Simulation summary

Within B3LYP-D4/C-PCM with 12 explicit outer waters, aqueous [Mo(NO3)(H2O)5]²⁺ (octahedral, quartet, ligand bound by 1 O; ligand, in any protonation state: nitrate) is found to have an average Mo–O(ligand) bond length of 2.133 Å, a ⟨r(Mo–OH2)⟩ of 2.131 Å, a number of H-bonds donated by the solute to the outer waters of 8 and a number of H-bonds accepted by the solute from the outer waters of 1.